zinc-blende SiGe (space group F-43m), interstitial F, an ordered alloy, charge 0, spin 1/2, about Cs symmetry, nucleus: Ge with 1 F at 2.20 Å and 3 Si at 2.36 Å, with the most spin; r2SCAN on HSE06 geometries (remark: this charge is never the stable one; the isotropic part lacks core polarization); ⁷³Ge Fermi contact hyperfine interaction -75.5 MHz; ⁷³Ge dipolar hyperfine constant T (A∥ = a_iso + 2T) -15.8 MHz
diamond-cubic germanium (space group Fd-3m, No. 227), (O_i + v_Ge) complex, at the measured lattice, charge -1, spin 1/2, about Cs symmetry, nucleus: Ge with 4 Ge at 2.45 to 2.49 Å, 4.3 Å from the atom with the most spin; r2SCAN on HSE06 geometries (remark: probably depends on the cell's size; sensitive to the k-mesh; the isotropic part lacks core polarization); ⁷³Ge Fermi contact hyperfine interaction -17.5 MHz; ⁷³Ge dipolar hyperfine constant T (A∥ = a_iso + 2T) -1.79 MHz
rutile GeO2 (space group P42/mnm), N on O's site, charge 0, spin 1/2, about C2v symmetry, nucleus: Ge with 6 O at 1.88 to 1.91 Å, 4.35 Å from the atom with the most spin; DD-PBE0 on HSE06 geometries (remark: the isotropic part lacks core polarization); ⁷³Ge Fermi contact hyperfine interaction 1.19 MHz; ⁷³Ge dipolar hyperfine constant T (A∥ = a_iso + 2T) 0.03 MHz